Calculated properties

When the (0 1 0) facet of AlN3Sc2 (space group No. 15) (film 4.6 angstroms in thickness) is calculated with vdW-DF-cx (remark: doubtful: it includes the strain energy of another functional's geometry), the surface energy is 3.3 J m⁻².